Within HSE06 + SOC, free carriers (electrons) in Ba₂O₆SeSr (space group #225) is found to have a Seebeck coefficient at 600 K (doping 1e+18 per cm³) of -499 μV/K, a Seebeck coefficient at 600 K (doping 1e+19 per cm³) of -305 μV/K, a Seebeck coefficient at 600 K (doping 1e+20 per cm³) of -142 μV/K and a Seebeck coefficient at 600 K (doping 1e+21 per cm³) of -82 μV/K. Within r²SCAN + SOC, electrons in Ba3WO6 (space group C2/m) is found to have a Seebeck coefficient at 600 K (doping 1e+18 per cm³) of -605 μV/K, a Seebeck coefficient at 600 K (doping 1e+19 per cm³) of -409 μV/K, a Seebeck coefficient at 600 K (doping 1e+20 per cm³) of -229 μV/K and a Seebeck coefficient at 600 K (doping 1e+21 per cm³) of -105 μV/K.